Calculated properties

* Bi2OS2 [C2/m]: r2SCAN+D3(BJ) conduction-band effective mass 0.28 mₑ
* Bi3AsSe3O4 [Amm2]: DFT (r2SCAN) (remark: doubtful) conduction-band effective mass 0.42 mₑ